Simulation summary

| Crystal | Case | Theory | Incipient Ge–Br bond distance [Å] | Forming-bond Ge-Br Mayer BO |
|---|---|---|---|---|
| TS for the homogeneous vapor-phase exchange of ligands that converts TaBr5 and GeH4 into TaHBr4 and GeH3Br | singlet path | ωB97X-D3(BJ) | 2.60 | 0.51 |